Simulation summary

rhombohedral Pb$_{11}$Sn$_{2}$Si (R3m) by r2SCAN → electronic density of states near the Fermi level (within about 0.4 eV) 0.253 states/eV per atom
Hf2MoSiC4 (P3m1), P3m1 order with 30% unlike pairs by SOGGA11 → electronic density of states near the Fermi level (within about 0.4 eV) 0.345 states/eV per atom
orthorhombic Al$_{3}$Rh$_{4}$Ir$_{2}$Ge$_{3}$ (Pmmm) by HSE03+SOC → electronic density of states near the Fermi level (within about 0.4 eV) 0.257 states/eV per atom
Zr2NbW8 (C2/m), at 6 GPa by r2SCAN → electronic density of states near the Fermi level (within about 0.4 eV) 0.595 states/eV per atom
CoNi4Fe3 (I4/mmm), on the lattice of CoPt4Fe3 by PBEsol (remark: doubtful) → electronic density of states near the Fermi level (within about 0.4 eV) 1.009 states/eV per atom, spin polarization ratio near the Fermi energy -64.21 %, largest atomic spin magnetic moment 2.991 μ_B
Ti2Ru2CoCuAl2 (P-4m2), P-4m2 order with 100% unlike pairs by r2SCAN+rVV10 → electronic density of states near the Fermi level (within about 0.4 eV) 0.506 states/eV per atom
hexagonal Sn$_{2}$AuNi$_{3}$ (P6/mmm), P6/mmm site ordering, fraction of unlike pairs = 33% by mBEEF (remark: doubtful) → electronic density of states near the Fermi level (within about 0.4 eV) 0.534 states/eV per atom
orthorhombic Pb$_{3}$Ta$_{3}$C$_{4}$Ge$_{2}$ (Pmm2) by r2SCAN → electronic density of states near the Fermi level (within about 0.4 eV) 0.488 states/eV per atom
triclinic C$_{12}$H$_{12}$Br$_{4}$CuN$_{2}$ (P$\bar{1}$), under an applied pressure of 8 GPa by LDA → electronic density of states near the Fermi level (within about 0.4 eV) 0.077 states/eV per atom
tetragonal Pt$_{9}$MnHf$_{2}$ (P4/mmm), spins antiparallel between neighbouring (110) planes by PBEsol → electronic density of states near the Fermi level (within about 0.4 eV) 0.541 states/eV per atom, largest atomic spin magnetic moment 3.970 μ_B, E − E$_{FM}$ (FM-initialized reference) 42.94 meV per Mn atom
orthorhombic FeWB$_{2}$ (Pnma), uniaxial strain ∥ [001]: +2% by PBEsol → electronic density of states near the Fermi level (within about 0.4 eV) 0.499 states/eV per atom, energy relative to the unstrained structure 3.396 meV/atom, applied uniaxial stress (σ > 0 for tension) 5.769 GPa
tetragonal Cu$_{2}$La$_{3}$O$_{7}$ (I4/mmm), lattice parameters set to La$_{3}$Pd$_{2}$O$_{7}$ values by mBEEF → electronic density of states near the Fermi level (within about 0.4 eV) 0.213 states/eV per atom
Ga2BN2Sb (P3m1), on the lattice of Al2BN2Sb by rev-vdW-DF2 → electronic density of states near the Fermi level (within about 0.4 eV) 0.113 states/eV per atom
monoclinic W$_{2}$Al$_{2}$O$_{7}$ (C2/m), under an applied pressure of 2.5 GPa by OFR2 → electronic density of states near the Fermi level (within about 0.4 eV) 0.240 states/eV per atom
YMn2SnSi (I4mm), +1% uniaxial strain along [110] by r2SCAN → electronic density of states near the Fermi level (within about 0.4 eV) 0.521 states/eV per atom, largest atomic spin magnetic moment 2.613 μ_B
rhombohedral CuCo$_{9}$WNb (R3m) by HSE06 (remark: doubtful: the cell isn't fully relaxed) → electronic density of states near the Fermi level (within about 0.4 eV) 0.430 states/eV per atom, spin polarization ratio near the Fermi energy 25.19 %, largest atomic spin magnetic moment 2.098 μ_B